Calculations on TlInBi₂O₈ (space group C2/m, No. 12) with SevenNet-0 (machine-learned potential) yield a bulk modulus of 33 GPa.

With r²SCAN+rVV10, we obtain for Ag2ZnSiTe4 (space group I-42m) a formation energy of -0.16 eV/atom.

With PET-OMAD-S+D3(BJ) (machine-learned potential), we obtain for SiCl3 (space group R-3) (at 2 GPa) (remark: without LO-TO splitting) a highest zone-center phonon frequency of 631 cm-1.

With GGA-PBEsol, we obtain for Cd2Zn3SSe4 (space group R3m) (remark: without LO-TO splitting) a highest zone-center phonon frequency of 315 cm-1.

Calculations on Cd₂MnS₃ (space group P6₃mc, No. 186) (biaxial ε∥ = +2%, (11-20) plane) with PET-OMat-S (machine-learned potential) (remark: not the ground state) yield a lowest optical phonon at the zone centre (negative if imaginary) of 25.66 cm⁻¹.

Calculations on MgLa3O (space group Pm-3m) with HSE (remark: doubtful: it includes the strain energy of another functional's geometry) yield a formation energy of -1.27 eV/atom.

Calculations on CaPtAuIn (space group R3m) with SevenNet-l3i5 (machine-learned potential) yield a volume of 22.9 Å³/atom.

With rev-vdW-DF2, we obtain for GaSc₂BP₄ (space group Pm, No. 6) (remark: doubtful: it includes the strain energy of another functional's geometry) a formation energy of -0.57 eV/atom.